{"compound": "V4MgO10", "space_group": "P-1, no. 2", "method": "r2SCAN+U", "magnetic moment [μB/atom]": 0.00}
{"compound": "Rh2NaSb", "space_group": "Fm-3m, no. 225", "method": "r2SCAN+rVV10", "volume [Å³/atom]": 15.6}
{"compound": "Zn16TeSe15", "space_group": "Cm", "method": "r2SCANh", "density [g/cm³]": 5.30, "energy above competing phases [meV/atom]": 9}
{"compound": "Ca5Ge3O11", "space_group": "P-1", "method": "G₀W₀@r2SCAN, before the exciton", "calculated band gap by G0W0, before the exciton [eV]": 6.22}
{"compound": "Au2Pd3Ba", "space_group": "P6/mmm, no. 191", "system": "(10-10) facet", "method": "DFT (r2SCAN)", "surface energy [J/m2]": 1.12}
{"compound": "TaMn2B4", "space_group": "Immm", "method": "DFT (r2SCAN)", "elongation of the equilibrium shape": 1.01, "flatness of the equilibrium shape": 1.123, "share of the equilibrium shape on its main form of face [%]": 53, "mean surface energy of the equilibrium shape [J/m²]": 2.47, "formation energy of a 5 nm particle [eV per atom]": -0.421, "sphericity of the equilibrium shape": 0.91}
{"compound": "Y2LiSi2", "space_group": "P4/mbm, no. 127", "method": "DFT (r2SCAN)", "density [g/cm³]": 3.71, "energy above competing phases [meV/atom]": 53, "cohesive energy [eV/atom]": 4.54, "states at Fermi level [per eV per atom]": 0.53}
{"compound": "LaCuOTe (lanthanum copper oxytelluride)", "space_group": "P4/nmm, no. 129", "method": "hybrid DFT (HSE06)", "volume [Å³/atom]": 20.5}